formula	symmetry	theory	result
orthorhombic Ca2 Pd2 Pt1	Immm	r²SCAN	elastic constant (C44) 21.3 GPa; elastic constant (C55) 12.4 GPa; elastic constant (C66) 47.5 GPa
NpRh3H	Pm-3m	r²SCAN	electrons per atom (filled shells, Np 6d) 2.7; band centre from the Fermi level (filled shells, Np 6d) -3.18 eV; electrons per atom (filled shells, Np 5f) 3.9; band centre from the Fermi level (filled shells, Np 5f) -1.07 eV; electrons per atom (filled shells, Rh 4d) 8.2; band centre from the Fermi level (filled shells, Rh 4d) -2.66 eV